Computed values

Na4 O5 Te1 (space group I4), ε_biax = -0.5% in the (110) plane by SCAN -> electron effective mass 0.49 m_e
MgPb2ZnS4 (space group I-4) by GGA-PBEsol -> electron effective mass 0.48 m_e
Cd1 Mg2 O6 Sn3 (space group Cm) by vdW-DF2 -> electron effective mass 0.36 m_e
H8 Si1 (space group I-4m2) by vdW-DF-C09 (remark: doubtful) -> electron effective mass 0.97 m_e
ordered K0.25Rb0.75LiTe (space group I4mm), ε_biax = -1% in the (001) plane by HISS -> electron effective mass 0.26 m_e
C4 Ga4 Si1 (space group P63mc), ε_biax = -0.75% in the (0001) plane by r²SCAN -> electron effective mass 0.38 m_e
Ba3ZrTi2O9 (space group Amm2), +1% biaxial strain in the (001) plane by GGA-PBEsol -> electron effective mass 0.68 m_e
Bi2 I1 In1 S4 (space group C2/m) by HLE17 -> electron effective mass 0.46 m_e
Al1 O4 W1 (space group C2/m), ε_biax = +2.4% in the (001) plane by GLLB-SC (remark: doubtful) -> electron effective mass 5.33 m_e
Cd1 Pb2 S4 Sn1 (space group C2/m) by LDA -> electron effective mass 0.23 m_e
ordered W0.75Mo0.25Se1.5Te0.5 (space group Pmm2), +4.5% [010]/[001] shear strain by r2SCAN+rVV10 -> electron effective mass 0.59 m_e
O8 Si1 Y4 (space group C2/m), external pressure of 6 GPa by r²SCAN -> electron effective mass 0.60 m_e
Be3 Mg1 Se4 (space group P-43m) by rSCAN -> electron effective mass 0.40 m_e
O2 Sr1 (space group Pa-3) by HSE -> electron effective mass 1.63 m_e
NaFeAlH6 (space group P312), +1.5% biaxial strain in the (0001) plane, other dimensions held by GLLB-SC -> electron effective mass 1.15 m_e
Pb2Zn2S3Te (space group Amm2), on the lattice of Pb2Cd2S3Te by GLLB-SC -> electron effective mass 0.42 m_e